r2SCAN+SOC gives WTi$_2$C$_2$ (No. 160) a mean density of states in a window of roughly ±0.4 eV centred on E$_F$ of 0.271 states/eV per atom.
mBEEF predicts that a nanosheet of Ti$_2$TeSe$_6$ has an E$_{vac}$ − E$_{CBM}$ of 5.4 eV.
optB88-vdW predicts that the (110) surface of Mg2Si3O8 (C2/m) (9.4 Å film) has an E$_{vac}$ − E$_{VBM}$ of 7.7 eV.
MACE-MPA-0 (machine-learned potential) gives Ca substituting for Ba in Ba2SrAu (P4/mmm) (1 in 16) a substitutional energy of 0.1 eV.
LDA gives Co substituting for Cu (site 1 of 4) in Mg3ZrCu8 (P3m1) (1 in 24) (remark: doubtful: it includes the strain energy of another functional's geometry) a substitutional energy of 0.8 eV.
PBEsol predicts that Tl$_3$AsSe$_2$S (No. 8) has a heat of formation of -0.3 eV atom⁻¹.
LDA gives InMgPd$_8$Pt$_2$Ge$_2$ (No. 139) (remark: doubtful: it includes the strain energy of another functional's geometry) a heat of formation of -0.4 eV atom⁻¹.
HSE06 gives AlAu$_4$Pd (No. 38) (remark: doubtful: it includes the strain energy of another functional's geometry) a heat of formation of -0.3 eV atom⁻¹.